Task: estimate the r²SCAN result for the (100) facet of CaTiF₆ (C2/m) (12.3 Å film).
Answer: surface formation energy 0.33 J/m^2

Q: What does optB88-vdW give for As replacing Ge in Ni₂Ge (P6₃/mmc) (1 in 12)?
A: The DOS near E_F (about ±0.4 eV) is 0.575 states/eV per atom.